DFT results

[HSE06] RbGeBr₃ (No. 33): computed least direct gap = 2.83 eV
[HSE06] Bi₃SbBrCl₃ (No. 12): computed least direct gap = 0.96 eV
[HSE06] AgTcO₄ (No. 141): computed least direct gap = 3.15 eV
[HSE06] In2AsSeBr (Cmc21): computed least direct gap = 1.78 eV, density = 4.57 g/cm³, energy above competing phases = 21 meV/atom